{"compound": "K2 Pt1 S2", "space_group": "Immm", "system": "+2% (010) biaxial strain", "method": "r²SCAN", "static dielectric constant ε0": 8.9}